Computed values

## Al2SnO5 (Pnma)
rigid-ion Morse (force field) results
average volume per atom: 11 Å³ per atom

## AlB5N4P2 (Cm, no. 8)
rev-vdW-DF2 results
average volume per atom: 13 Å³ per atom